DFT results

According to r2SCAN molecular dynamics, the recoil ejection of Ir from the surface of clean Ir(100) (primary knock-on atom: outermost Ir with 8 Ir–Ir bonds to the surface, 9.032 eV along the outward normal, 1.18 nm² simulation cell, 0 K, one trajectory) has a magnetic moment within the Ir's atomic spheres (at 187.58 fs) of 2.43 μB and a magnetic moment within the Ir's atomic spheres (at 247.58 fs) of 2.44 μB.